When AlB7N8 (Cmm2) (-1.5% uniaxial strain along [100], other dimensions held) is calculated with HSE06@PBE, the calculated band gap is 5.38 eV.

When TiSiO4 (Cmmm) (on the lattice of HfSiO4) is calculated with PBE, the bulk modulus K is 142 GPa.

We ran GFN1-xTB (tight binding) on MoW₂NbS₈ (No. 187) (remark: without LO-TO splitting) and found that its top zone-centre optical mode is 441 cm-1.

We ran LDA on Ga3PAs2 (P3m1) (P3m1 order with 33% unlike pairs) and found that its E_f is -0.32 eV/atom.

When CuCo₃ (No. 187) is calculated with BLYP (remark: doubtful: it includes the strain energy of another functional's geometry), the E_f is 0.14 eV/atom.

When SnGe₂O₆ (No. 5) is calculated with LDA (remark: doubtful: it relaxed to a cell whose proportions differ from the given one's by over 8%), the E_f is -1.72 eV/atom.

We ran PBE on Mo₂W₂GeSi₇ (No. 99) (under biaxial strain of +2.4% in the (001) plane, other dimensions fixed) and found that its D(E) averaged from about 0.4 eV below to about 0.4 eV above EF is 0.145 states/eV per atom, its strain energy per atom is 23.18 meV/atom and its direction-averaged in-plane stress σip (positive for tension) is 10.68 GPa.

When PbLi₂NP (No. 123) is calculated with PET-OMAD-S (machine-learned potential), the volume is 15.2 A^3/atom.

We ran PBE on Mg3CdZn2Se6 (P3m1) (+2.25% shear strain between [1-100] and [0001]) and found that its electron band mass is 0.13 mₑ.

We ran HSE06@PBE on Hf3SnO8 (Cmmm) and found that its calculated minimum direct energy gap is 3.832 eV.

We ran r²SCAN on rutile GeO2 (P42/mnm) and found that its G_Hill is 148.6 GPa, its VRH Young's modulus is 372.5 GPa, its elastic modulus C11 is 328.0 GPa, its elastic modulus C12 is 185.5 GPa and its elastic modulus C13 is 179.2 GPa. In experiments on it, the shear modulus is 150 GPa (tetragonal, isotropic average), the Young's modulus is 378 GPa (tetragonal, isotropic average), the C11 is 337.2 GPa (rutile structure, 298 K), the C12 is 188.2 GPa (rutile structure, 298 K) and the C13 is 187.4 GPa (rutile structure, 298 K).

We ran PBE on Na₄GeCS₆ (No. 8) and found that its E_f is -0.62 eV/atom.

When Pt2Ge3 (Pnma) (+1.6% uniaxial strain along [001]) is calculated with r²SCAN, the maximum first-shell bond length around germanium is 2.637 angstrom and the average Poisson strain is -0.608 %.

We ran PBEsol+D3 on CsKClI (No. 123) and found that its calculated minimum direct energy gap is 3.948 eV.

When NiSi2 (Fm-3m) (-3% uniaxial strain along [001]) is calculated with PBEsol, the D_calc is 4.893 g/cm3, the average nearest-neighbor distance ⟨dNN⟩ is 2.332 angstrom, the shortest Si–neighbor distance in the first coordination shell is 2.332 angstrom, the maximum first-shell bond length around silicon is 2.332 angstrom and the average Poisson strain is 1.310 %. As measured, unstrained NiSi2 (Fm-3m) has a density of 4.93 g/cm³.

When Sn4SSe4Te3 (Pm) is calculated with PET-OMAD-S (machine-learned potential) (remark: doubtful: it includes the strain energy of another functional's geometry), the E_f is -0.14 eV/atom.